Calculated properties

Q: What does r2SCAN give for Au₂KCs₃P₂ in Pm, monoclinic (in the Cs₃KAg₂P₂ lattice)?
A: The lowest optical phonon frequency at Γ (imaginary shown as negative) is 40.46 cm^-1.

Task: estimate the MACE-MPA-0 (machine-learned potential) result for HgZn₃Ti₄ in I4/mmm, tetragonal.
Answer: lowest optical phonon frequency at Γ (imaginary shown as negative) 89.09 cm^-1

Task: estimate the r²SCAN+D3(BJ) result for CuAu-ordered AlCuSe₂ in P-4m2, tetragonal (uniaxial [110] strain of +1.6%, laterally clamped).
Answer: lowest optical phonon frequency at Γ (imaginary shown as negative) 42.97 cm^-1

Q: What does PET-OMat-S (machine-learned potential) give for InAuNi in Imma, orthorhombic?
A: The lowest optical phonon frequency at Γ (imaginary shown as negative) is 19.26 cm^-1.

Task: estimate the PET-OMat-S (machine-learned potential) result for PbSi4C in Imm2.
Answer: lowest optical phonon frequency at Γ (imaginary shown as negative) 80.03 cm^-1

Task: estimate the PBEsol result for LuCsS₂ in P6₃/mmc, hexagonal.
Answer: lowest optical phonon frequency at Γ (imaginary shown as negative) 36.20 cm^-1, average electronic part of the relative permittivity 5.435, zero-frequency electronic refractive index (directional average) 2.331 and birefringence (ne − no) -0.139

Q: What does rVV10 give for PtHfSSe₃ in Pm, monoclinic?
A: The lowest optical phonon frequency at Γ (imaginary shown as negative) is 62.18 cm^-1.

Q: What does r2SCAN give for kesterite ZnCu₂GeTe₄ (-1% biaxial strain parallel to (001))?
A: The lowest optical phonon frequency at Γ (imaginary shown as negative) is 56.09 cm^-1.